Crystal & System & Method & Remark & Mean length of the stretching bonds [Å] \\
\hline
α-cristobalite SiO2(101) with 4.9 single silanols per nm² & band of the O-H stretch of OH bonded to Si (the higher in wavenumber of 2 such; one mode per cell) at the reacting site before the step La-O-H* + HfCl4 → La-O-HfCl3* + HCl (earlier: LaCp3 binds at O-H and loses Cp as CpH, then H2O replaces the grafted group's Cp with OH, releasing CpH (twice)), 1.6 nm² cell & rev-vdW-DF2 & other bonds also changed, which the equation doesn't show & 0.971 \\